Computed values

InGaAl₄N₆ (No. 8), -0.75% uniaxial deformation along [010]
functional: GGA-PBEsol
remark: doubtful
hole mass (harmonic mean over directions): 0.828 m_e

ZrO2 (P42/nmc)
functional: GGA-PBE
remark: doubtful
hole mass (harmonic mean over directions): 1.476 m_e

Pb2ZrSnO6 (Pmm2), +1.5% uniaxial strain along [100]
functional: mBJ
remark: doubtful
hole mass (harmonic mean over directions): 1.070 m_e

Na5LiF6 (C2/m)
functional: GGA-PBE
remark: doubtful
hole mass (harmonic mean over directions): 2.574 m_e

GaAl₂As₃ (No. 44), P = 3 GPa
functional: GGA-PBEsol
hole mass (harmonic mean over directions): 0.202 m_e

GaAlN2 (P3m1)
functional: GGA-PBEsol
hole mass (harmonic mean over directions): 0.621 m_e

willemite-II Si₃N₄, -1.5% uniaxial deformation along [001]
functional: GFN1-xTB (tight binding)
remark: doubtful
hole mass (harmonic mean over directions): 2.408 m_e

KAgMnS₂ (No. 119)
functional: GGA-PBE
remark: not the ground state
hole mass (harmonic mean over directions): 1.670 m_e
largest spin moment on one atom: 4.082 μB

tetragonal PbTiO₃ (No. 99), ε = +3% along [001], all other strain components zero
functional: GGA-PBE
remark: doubtful: it relaxed to a cell whose proportions differ from the given one's by over 8%
hole mass (harmonic mean over directions): 0.634 m_e
energy relative to the unstrained cell: 1.669 meV/atom
uniaxial stress, positive in tension: 1.327 GPa

SnZrSe₄ (No. 82)
functional: r²SCAN
hole mass (harmonic mean over directions): 0.879 m_e

K2CuAsCl6 (Fm-3m)
functional: GGA-PBE
hole mass (harmonic mean over directions): 0.357 m_e

ordered Mg₀.₇₅Zn₀.₂₅S₀.₅Se₀.₅ (No. 156), in the unit cell of Cd₃ZnS₂Se₂
functional: GGA-PBEsol
hole mass (harmonic mean over directions): 0.547 m_e